We ran RPBE on interstitial O at the asymmetric 61.9° grain boundary (1 -5 5)/(-7 -1 1) (Σ17) in fluorite CoSi2 (site ranked 3 of 77 from the most stable by a learned potential, 0.99 solute atoms per nm²) (remark: not checked against measurements; may depend on the cell's size) and found that its energy change on segregation from the most stable site in bulk CoSi2 (negative for binding) is -1.37 eV.